Computed values

With r²SCAN, we obtain for ZrPdZn11 (C2/m) a cell volume per atom of 14.7 Å³/atom.